First-principles data

With DFT (PBEsol), we obtain for the point defect V(Pb) (q = 0) in Na₂CdPb [F4̄3m, cubic] (32-atom supercell, referenced to the pure elements) a formation energy of 1.1 eV.
With PET-MAD-S 1.6 (machine-learned potential), we obtain for Nb₃VC₂N₂ (112̄0) [P6̄m2, hexagonal] (9.1 Å thin film) a surface energy of 2.0 J/m2.